Simulation summary

When vacancy-mediated Os diffusion in IrO2 (iridium oxide) (space group P42/mnm, tetragonal) (Ir-site species + V_Ir pair, chemical-potential range cut off by elemental precipitation or spontaneous vacancies, stability against other compounds not imposed) is calculated with r²SCAN (remark: this method missed its lab check; diffusion in real samples may be far faster), the activation energy of diffusion with equilibrium vacancies (Ir-rich) is 8.53 eV and the activation energy of diffusion with equilibrium vacancies (O-rich) is 5.68 eV.
We ran optB86b-vdW on r2SCAN geometries on vacancy-mediated Sn diffusion in TaN (tantalum nitride) (space group P-62m, hexagonal) (Ta-site species + V_Ta pair, chemical-potential range cut off by elemental precipitation or spontaneous vacancies, stability against other compounds not imposed) (remark: the same calculation in r2SCAN missed its lab check; may not be converged with the cell's size; diffusion in real samples may be far faster) and found that its activation energy of diffusion with equilibrium vacancies (Ta-rich) is 7.47 eV and its activation energy of diffusion with equilibrium vacancies (N-rich) is 4.79 eV.
When Si migration by the vacancy mechanism in ZrSi2 (space group Cmcm) (self-diffusion, axes c < a < b, rich limits set by the pure elements or spontaneous vacancies, ignoring other compounds) is calculated with optB86b-vdW on r2SCAN geometries (remark: the same calculation in r2SCAN missed its lab check; diffusion in real samples may be far faster), the activation energy of diffusion with equilibrium vacancies (Zr-rich) is 1.14 eV and the activation energy of diffusion with equilibrium vacancies (Si-rich) is 2.15 eV.
We ran r²SCAN on vacancy-mediated Mn diffusion in Al3Ru2 (space group I4/mmm, tetragonal) (Al-site species + V_Al pair, chemical-potential range cut off by elemental precipitation or spontaneous vacancies, stability against other compounds not imposed) (remark: this method missed its lab check; an upper bound; diffusion in real samples may be far faster) and found that its activation energy of diffusion with equilibrium vacancies (Ru-rich) is 2.91 eV and its activation energy of diffusion with equilibrium vacancies (Al-rich) is 4.19 eV.
When vacancy-mediated Cu diffusion in RuSi (ruthenium monosilicide) (space group Pm-3m, cubic) (Ru-site species + V_Ru pair, chemical-potential range cut off by elemental precipitation or spontaneous vacancies, stability against other compounds not imposed) is calculated with optB86b-vdW on r2SCAN geometries (remark: the same calculation in r2SCAN missed its lab check; an upper bound; diffusion in real samples may be far faster), the activation energy of diffusion with equilibrium vacancies (Ru-rich) is 4.61 eV and the activation energy of diffusion with equilibrium vacancies (Si-rich) is 4.01 eV.
We ran r²SCAN on vacancy-mediated Ag diffusion in AlTa2C (space group P63/mmc, hexagonal) (replacing aluminum, with an aluminum-site vacancy as its partner) (remark: this method missed its lab check; diffusion in real samples may be far faster) and found that its activation energy of diffusion with equilibrium vacancies (against bulk Al) is 3.74 eV.
When vacancy-mediated Rh diffusion in TiRu (space group Pm-3m, cubic) (Ru-site species + V_Ru pair, chemical-potential range cut off by elemental precipitation or spontaneous vacancies, stability against other compounds not imposed) is calculated with PBEsol on r2SCAN geometries (remark: the same calculation in r2SCAN missed its lab check; an upper bound; diffusion in real samples may be far faster), the activation energy of diffusion with equilibrium vacancies (Ru-rich) is 6.83 eV and the activation energy of diffusion with equilibrium vacancies (Ti-rich) is 5.32 eV.
We ran RPBE on r2SCAN geometries on Bi migration by the vacancy mechanism in ZrC (space group Fm-3m) (on C's site, paired with a vacancy of C, rich limits set by the pure elements or spontaneous vacancies, ignoring other compounds) (remark: the same calculation in r2SCAN missed its lab check; diffusion in real samples may be far faster) and found that its activation energy of diffusion with equilibrium vacancies (Zr-rich) is 3.08 eV and its activation energy of diffusion with equilibrium vacancies (C-rich) is 3.95 eV.
When vacancy-mediated Bi diffusion in Hf (hafnium) (space group P63/mmc, hexagonal) (replacing hafnium, with a hafnium-site vacancy as its partner) is calculated with PBEsol on r2SCAN geometries (remark: the same calculation in r2SCAN missed its lab check on differences between solutes), the activation energy of diffusion with equilibrium vacancies is 2.90 eV and the activation energy of diffusion at a fixed vacancy concentration is 0.54 eV.
When K migration by the vacancy mechanism in TiSi (space group Pnma) (on Si's site, paired with a vacancy of Si, axes b < c < a, rich limits set by the pure elements or spontaneous vacancies, ignoring other compounds) is calculated with r²SCAN (remark: this method missed its lab check; an upper bound; diffusion in real samples may be far faster), the activation energy of diffusion with equilibrium vacancies (Ti-rich) is 1.96 eV and the activation energy of diffusion with equilibrium vacancies (Si-rich) is 3.57 eV.
When vacancy-mediated Ge diffusion in RhSi (rhodium silicide) (space group Pnma, orthorhombic) (Si-substitutional, in a pair with V_Si, axes chosen so that c > a > b, rich limits at Δμi = 0 or zero vacancy formation energy, whichever is reached first, without other compounds) is calculated with r²SCAN (remark: this method missed its lab check; diffusion in real samples may be far faster), the activation energy of diffusion with equilibrium vacancies (Rh-rich) is 2.36 eV and the activation energy of diffusion with equilibrium vacancies (Si-rich) is 4.05 eV.
When vacancy-mediated La diffusion in AlTi2N (space group P63/mmc, hexagonal) (replacing aluminum, with an aluminum-site vacancy as its partner) is calculated with r²SCAN (remark: this method missed its lab check; diffusion in real samples may be far faster), the activation energy of diffusion with equilibrium vacancies (against bulk Al) is 3.36 eV.
We ran r²SCAN on vacancy-mediated Ga diffusion in TaSi2 (tantalum disilicide) (space group P6222, hexagonal) (Si-site species + V_Si pair, chemical-potential range cut off by elemental precipitation or spontaneous vacancies, stability against other compounds not imposed) (remark: this method missed its lab check; diffusion in real samples may be far faster) and found that its activation energy of diffusion with equilibrium vacancies (Ta-rich) is 2.03 eV and its activation energy of diffusion with equilibrium vacancies (Si-rich) is 2.72 eV.
When Mg migration by the vacancy mechanism in Ti2AlC (space group P63/mmc) (on Al's site, paired with a vacancy of Al) is calculated with PBEsol on r2SCAN geometries (remark: the same calculation in r2SCAN missed its lab check; diffusion in real samples may be far faster), the activation energy of diffusion with equilibrium vacancies (against bulk Al) is 3.83 eV.
We ran PBEsol on r2SCAN geometries on vacancy-mediated Nb diffusion in AlMo3 (space group Pm-3n, cubic) (Mo-site species + V_Mo pair, chemical-potential range cut off by elemental precipitation or spontaneous vacancies, stability against other compounds not imposed) (remark: the same calculation in r2SCAN missed its lab check; an upper bound; diffusion in real samples may be far faster) and found that its activation energy of diffusion with equilibrium vacancies (Mo-rich) is 6.79 eV and its activation energy of diffusion with equilibrium vacancies (Al-rich) is 6.48 eV.
We ran optB86b-vdW on r2SCAN geometries on vacancy-mediated Pd diffusion in TaTiN2 (space group I41/amd, tetragonal) (ordered alloy, substitutional on the N site, paired with a N vacancy) (remark: the same calculation in r2SCAN missed its lab check; diffusion in real samples may be far faster) and found that its activation energy of diffusion with equilibrium vacancies (against N2) is 4.88 eV.
We ran PBEsol on r2SCAN geometries on vacancy-mediated Nb diffusion in RuAl (ruthenium aluminide) (space group Pm-3m, cubic) (Al-site species + V_Al pair, chemical-potential range cut off by elemental precipitation or spontaneous vacancies, stability against other compounds not imposed) (remark: the same calculation in r2SCAN missed its lab check; the vacancy wasn't relaxed in its final electronic state; diffusion in real samples may be far faster) and found that its activation energy of diffusion with equilibrium vacancies (Ru-rich) is 6.28 eV and its activation energy of diffusion with equilibrium vacancies (Al-rich) is 7.53 eV.
When vacancy-mediated Ga diffusion in TiC (titanium carbide) (space group Fm-3m, cubic) (C-site species + V_C pair, chemical-potential range cut off by elemental precipitation or spontaneous vacancies, stability against other compounds not imposed) is calculated with r²SCAN (remark: this method missed its lab check; diffusion in real samples may be far faster), the activation energy of diffusion with equilibrium vacancies (Ti-rich) is 2.61 eV and the activation energy of diffusion with equilibrium vacancies (C-rich) is 3.41 eV.
We ran PBEsol on r2SCAN geometries on vacancy-mediated Bi diffusion in Nb2N (diniobium nitride) (space group P-31m, trigonal) (Nb-site species + V_Nb pair, chemical-potential range cut off by elemental precipitation or spontaneous vacancies, stability against other compounds not imposed) (remark: the same calculation in r2SCAN missed its lab check; diffusion in real samples may be far faster) and found that its activation energy of diffusion with equilibrium vacancies (Nb-rich) is 5.82 eV and its activation energy of diffusion with equilibrium vacancies (N-rich) is 4.21 eV.
When vacancy-mediated Ti diffusion in AlSc (space group Pm-3m, cubic) (Sc-site species + V_Sc pair, chemical-potential range cut off by elemental precipitation or spontaneous vacancies, stability against other compounds not imposed) is calculated with r²SCAN (remark: this method missed its lab check; the whole cell distorts, so it may depend on the cell's size; diffusion in real samples may be far faster), the activation energy of diffusion with equilibrium vacancies (Sc-rich) is 2.86 eV and the activation energy of diffusion with equilibrium vacancies (Al-rich) is 1.88 eV.
We ran PBEsol on r2SCAN geometries on vacancy-mediated Be diffusion in Au (gold) (space group Fm-3m, cubic) (replacing gold, with a gold-site vacancy as its partner) (remark: the same calculation in r2SCAN missed its lab check on differences between solutes) and found that its activation energy of diffusion with equilibrium vacancies is 0.76 eV and its activation energy of diffusion at a fixed vacancy concentration is 0.10 eV.
We ran PBEsol on r2SCAN geometries on Hf migration by the vacancy mechanism in Ta2N (space group P-31m) (on Ta's site, paired with a vacancy of Ta, rich limits set by the pure elements or spontaneous vacancies, ignoring other compounds) (remark: the same calculation in r2SCAN missed its lab check; diffusion in real samples may be far faster) and found that its activation energy of diffusion with equilibrium vacancies (Ta-rich) is 6.44 eV and its activation energy of diffusion with equilibrium vacancies (N-rich) is 4.85 eV.
When vacancy-mediated Be diffusion in VN (vanadium nitride) (space group P-6m2, hexagonal) (at a V lattice site with a paired V vacancy, rich limits bounded by the pure elements or by spontaneously forming vacancies, no competing compounds included) is calculated with optB86b-vdW on r2SCAN geometries (remark: the same calculation in r2SCAN missed its lab check; a structure wasn't relaxed in its final electronic state; diffusion in real samples may be far faster), the activation energy of diffusion with equilibrium vacancies (V-rich) is 6.20 eV and the activation energy of diffusion with equilibrium vacancies (N-rich) is 3.46 eV.
We ran PBEsol on r2SCAN geometries on Sn migration by the vacancy mechanism in NbSi2 (space group P6222) (on Si's site, paired with a vacancy of Si, rich limits set by the pure elements or spontaneous vacancies, ignoring other compounds) (remark: the same calculation in r2SCAN missed its lab check; diffusion in real samples may be far faster) and found that its activation energy of diffusion with equilibrium vacancies (Nb-rich) is 2.37 eV and its activation energy of diffusion with equilibrium vacancies (Si-rich) is 3.36 eV.